[r2SCAN on HSE06 geometries] monoclinic zirconium oxide, Cl–vacancy complex (ClO–VO), charge -2, spin 1/2, on the O site with 4 Zr at a mean 2.21 Å and the O site with 3 Zr at a mean 2.09 Å, about C1 symmetry, nucleus: Cl with 3 Zr at 2.41 to 2.59 Å and 3 O at 2.67 to 2.73 Å, part of the defect, 4.38 Å from the atom with the most spin: ³⁵Cl quadrupole coupling constant = 7.97 MHz, N↑ − N↓ in the atom's Voronoi cell = 0.010 electrons